Simulation summary

## Fe2Al (Cmcm)
r2SCAN results
(ρλ)_max (worst transport axis): 11.8 ×10⁻¹⁶ Ω m²
spin polarisation of the current: 69 %

## intermetallic YZrZn (Cmcm, orthorhombic)
r2SCAN results
bare plasma frequency ωpl: 3.45 eV
root-mean-square Fermi velocity: 3.56 ×10⁵ m/s
ρ·λ: 15.6 ×10⁻¹⁶ Ω m²
lowest plasma frequency ωp: 2.96 eV
maximum plasma energy ħω_p: 3.99 eV
resistivity scaling figure of merit ρλ for the best axis: 12.0 ×10⁻¹⁶ Ω m²